{"compound": "amorphous InGaZnO4 (cooled at 270 K/ps)", "system": "O atom (bonded to 1 Ga and 3 Zn; 3.68 Å from the defect) at interstitial H (charge +1; as a hydroxyl; nearest metals Ga at 2.5 Å, Ga at 2.6 Å, Ga at 2.7 Å, In at 2.8 Å and Zn at 2.8 Å)", "method": "r2SCAN meta-GGA", "remark": "such values missed their lab check; a learned potential made the glass", "quadrupole coupling C_Q of ¹⁷O [MHz]": 2.49, "field-gradient asymmetry η": 0.51}